Simulation summary

rMS-RPBEl predicts that the Ba-Sr-Zn compound Ba₂SrZn in P4/mmm has a formation energy of -0.07 eV/atom.